When WMo₄S₁₀ in Cm, #8 is calculated with PBE+D3(BJ), the orientationally averaged effective hole mass (harmonic average) is 0.687 m_0.

When 21R-silicon carbide is calculated with GFN1-xTB (tight binding), the orientationally averaged effective hole mass (harmonic average) is 0.922 m_0. When SiC (phase not stated) is measured, the hole mass is 1 m_e (mean value).

When LiSb2NbO6 in P4mm is calculated with r2SCAN+rVV10, the orientationally averaged effective hole mass (harmonic average) is 1.034 m_0.

When alpha-Si3N4 in P31c is calculated with GFN1-xTB (tight binding) (remark: doubtful), the orientationally averaged effective hole mass (harmonic average) is 2.506 m_0.